| Crystal | Symmetry | System | Theory | Result |
|---|---|---|---|---|
| Pt2Pd2GeSi3 | Pm, no. 6 | biaxial ε∥ = -1%, (001) plane | DFT-PBE | electronic DOS in a window of about ±0.2 eV centered on the Fermi energy 0.298 states/eV per atom; E(ε) − E(0) 2.079 meV/atom; mean in-plane normal stress in the tension-positive convention -1.965 GPa |
| KYHf2S6 | Amm2, no. 38 | - | DFT-PBEsol | orientationally averaged effective hole mass (harmonic average) 0.812 m_0 |
| BaAgFeAs2 | F222, no. 22 | - | RPBE | magnetic moment per atom 0.00 μB/atom |
| VOBr | - | two-dimensional structure, keeping the TiOBr lattice | WC | vacuum work function 5.11 eV |